First-principles data

Crystal & Space group & Case & Theory & Remark & Result & experiment \\
\hline
LaZr2Ga2 & Fmmm, orthorhombic & - & DFT (PBEsol) & - & average DOS within approximately ±0.4 eV of the Fermi level 1.125 states/eV per atom; highest Gamma-point phonon wavenumber of the calculated cell 228.1 cm-1 & - \\
Sn2C9Si & P3m1, trigonal & - & hybrid DFT (HSE06) & doubtful: this method may have relaxed the cell to another structure than the given one & average DOS within approximately ±0.4 eV of the Fermi level 0.114 states/eV per atom & - \\
Ti3Fe6In2Ga & Immm, orthorhombic & - & DFT (r2SCAN) & doubtful & average DOS within approximately ±0.4 eV of the Fermi level 0.765 states/eV per atom; spin polarization P close to the Fermi level -33.79 %; G_VRH 31.64 GPa; E_Hill 87.07 GPa; highest Gamma-point phonon wavenumber of the calculated cell 286.4 cm-1; largest on-site spin moment 2.654 μ_B & - \\
MoRh6Ga & P4/mmm, tetragonal & - & DFT (r2SCAN) & - & average DOS within approximately ±0.4 eV of the Fermi level 0.677 states/eV per atom & - \\
Ti3SiN2 & P6_3/mmc, hexagonal & using the Ti3GeN2 cell parameters & hybrid DFT (HSE06) & - & average DOS within approximately ±0.4 eV of the Fermi level 0.314 states/eV per atom & - \\
ZrScAg2Ga2 & C2/m, monoclinic & - & r²SCAN+rVV10 & - & average DOS within approximately ±0.4 eV of the Fermi level 0.627 states/eV per atom; energy relative to the composition-weighted average of ScAgGa and ZrAgGa in their P63/mmc forms 3.769 meV/atom & - \\
ordered Si0.5Sn0.5 & I2_13, cubic & - & TM & - & average DOS within approximately ±0.4 eV of the Fermi level 0.378 states/eV per atom & - \\
Zr3TiTa4Si4 & Amm2, orthorhombic & - & DFT (PBEsol) & doubtful: it relaxed to a cell whose proportions differ from the given one's by over 8% & average DOS within approximately ±0.4 eV of the Fermi level 0.534 states/eV per atom; highest Gamma-point phonon wavenumber of the calculated cell 373.2 cm-1; energy relative to the composition-weighted average of ZrTaSi and TiTaSi in their I4/mmm forms 12.96 meV/atom & - \\
MoCo & P4/mmm & - & hybrid DFT (HSE06) & - & average DOS within approximately ±0.4 eV of the Fermi level 0.490 states/eV per atom & - \\
WPt2Cu & Cmmm, orthorhombic & - & hybrid DFT (HSE06) & - & average DOS within approximately ±0.4 eV of the Fermi level 0.334 states/eV per atom & - \\
Al8CoPtNi2 & C2/m & - & LAK & - & average DOS within approximately ±0.4 eV of the Fermi level 0.301 states/eV per atom & - \\
Ti4Ta4SiGe3 & Amm2, orthorhombic & - & DFT (r2SCAN) & - & average DOS within approximately ±0.4 eV of the Fermi level 0.567 states/eV per atom & - \\
SrAg2PbGe & C2, monoclinic & - & DFT (r2SCAN) & - & average DOS within approximately ±0.4 eV of the Fermi level 0.295 states/eV per atom & - \\
Nb4Au3 & P6/mmm, hexagonal & - & WC & - & average DOS within approximately ±0.4 eV of the Fermi level 0.949 states/eV per atom & - \\
ZnCu3O4 & Pm-3m, cubic & - & vdW-DF-C09 & - & average DOS within approximately ±0.4 eV of the Fermi level 0.536 states/eV per atom; highest Gamma-point phonon wavenumber of the calculated cell 483.4 cm-1 & - \\
V4Pd & Fmmm, orthorhombic & - & SCAN+rVV10 & - & average DOS within approximately ±0.4 eV of the Fermi level 1.228 states/eV per atom & - \\
YZrSb & I4/mmm & - & DFT (PBEsol) & - & average DOS within approximately ±0.4 eV of the Fermi level 0.884 states/eV per atom & - \\
Ba3SrGa4Si4 & P-6m2 & -2.25% uniaxial strain along [0001] & HISS & - & average DOS within approximately ±0.4 eV of the Fermi level 0.338 states/eV per atom; strain energy 3.664 meV/atom; uniaxial normal stress (compression negative) -1.940 GPa & - \\
Ca4Au4Bi3As & Imm2, orthorhombic & - & optB88-vdW & - & average DOS within approximately ±0.4 eV of the Fermi level 0.219 states/eV per atom & - \\
Hf4Nb4ZnIn & Cmmm, orthorhombic & - & HSE12+SOC & - & average DOS within approximately ±0.4 eV of the Fermi level 0.710 states/eV per atom; energy relative to the composition-weighted average of Hf2Nb2In and Hf2Nb2Zn in their I4/mmm forms 3.694 meV/atom & - \\
HfMoGe & Pnma, orthorhombic & +1% biaxial strain parallel to (010) & DFT (PBEsol) & - & average DOS within approximately ±0.4 eV of the Fermi level 0.474 states/eV per atom; strain energy 2.764 meV/atom; mean biaxial stress (tension positive) 2.662 GPa & - \\
Fe3Ni2 & I4/mmm, tetragonal & - & hybrid DFT (HSE06) & - & average DOS within approximately ±0.4 eV of the Fermi level 0.514 states/eV per atom; spin polarization P close to the Fermi level -59.40 %; largest on-site spin moment 3.226 μ_B & Fe0.6Ni0.4 (alloy, Fm-3m): ordered moment 2.44 μB (polycrystal, for Fe, 298 K, disordered, neutron scattering) \\
HfTaIn4 & P4/mmm, tetragonal & - & hybrid DFT (HSE06) & - & average DOS within approximately ±0.4 eV of the Fermi level 0.372 states/eV per atom; highest Gamma-point phonon wavenumber of the calculated cell 170.9 cm-1; energy relative to the composition-weighted average of HfIn2 and TaIn2 in their P4/mmm forms -4.104 meV/atom & - \\
LiPd2Au9 & P-3m1, trigonal & - & TM & - & average DOS within approximately ±0.4 eV of the Fermi level 0.327 states/eV per atom & - \\